First-principles data

Q: What does DFT (r2SCAN) give for an O atom (bonded to 1 In and 3 Zn; 3.28 Å from the defect) at an O vacancy holding two H (charge 0; as two H on metals; the missing O was bonded to 4 In; nearest metals In at 2.3 Å, In at 2.6 Å, In at 2.6 Å, In at 2.8 Å and Zn at 3.0 Å) in a-InZnO (In:Zn = 1:2) (remark: such values missed their lab check; a learned potential made the glass)?
A: The electric quadrupole coupling constant C_Q of the O-17 nucleus is -2.35 MHz and the EFG asymmetry parameter η is 0.49.

Q: What does DFT-LDA give for polar orthorhombic (Pca21) HfO2 with Co on 6.25% of the cation sites and compensating vacancies on 3.12% of the O sites (stress-free, one quasi-random Hf30Co2O62 cell, uniform polarization reversal with the polar and spacer layers swapping roles) (remark: the same calculation in r2SCAN+rVV10 missed its lab check; real films switch at far lower fields)?
A: The intrinsic Ec from the steepest slope of the path (forward) is 12.6 MV/cm and the backward-switching intrinsic Ec, from the steepest gradient of the energy–polarization path is 8.4 MV/cm.